DFT results

Compound  Symmetry  Method  Result
Pd₄AuAl  C2/m  r2SCAN  mean Bader charge (Pd) -0.38 e; mean Bader charge (Au) -0.32 e; mean Bader charge (Al) 1.85 e
ThCo₂As₂  P4/nmm  r2SCAN  plasma frequency 3.23 eV; rms Fermi velocity 4.55 ×10⁵ m/s; resistivity times mean free path 22.2 ×10⁻¹⁶ Ω m²; lowest plasma frequency 1.28 eV; highest plasma frequency 3.85 eV; resistivity times mean free path along best axis 15.6 ×10⁻¹⁶ Ω m²